{"compound": "Zr2SnSiO8", "space_group": "I-4m2", "system": "-1% biaxial strain in the (001) plane", "method": "DFT (PBE)", "V/N [A^3/atom]": 12}